Computed values

Mg₂Pd₉In (P4/mmm), Sn atom occupying an In lattice site (Sn_In), 1 out of 4 / HSE / substitution energy E_sub -0.26 eV
SrAgSi (P6₃/mmc), K atom occupying a Sr lattice site (K_Sr), 1 out of 8 / r²SCAN+SOC (remark: doubtful: it includes the strain energy of another functional's geometry) / substitution energy E_sub 1.99 eV
Au₇CuIn₂Sb₂ (Fmmm), Ag atom occupying an Au lattice site (Ag_Au) (6-fold site), 1 out of 14 / PET-MAD-S 1.6 (machine-learned potential) / substitution energy E_sub 0.63 eV
SrPd₄In (F4̄3m), Au atom occupying a Pd lattice site (Au_Pd), 1 out of 16 / GGA-PBEsol / substitution energy E_sub -0.16 eV
MoRu₄Al₃ (I4/mmm), Cu atom occupying a Ru lattice site (Cu_Ru), 1 out of 16 / r²SCAN (remark: doubtful) / substitution energy E_sub 0.87 eV
Ti4CP2N (P-3m1), Sb substituting for P, 1 in 8 / mBEEF (remark: doubtful: it includes the strain energy of another functional's geometry) / substitution energy E_sub 2.18 eV
GaBAs2 (P3m1), Zn substituting for Ga, 1 in 9 / WC (remark: doubtful: it includes the strain energy of another functional's geometry) / substitution energy E_sub 0.13 eV
β-Y₂Si₂O₇, Sr atom occupying an Y lattice site (Sr_Y), 1 out of 6 / rSCAN (remark: doubtful: it includes the strain energy of another functional's geometry) / substitution energy E_sub 4.62 eV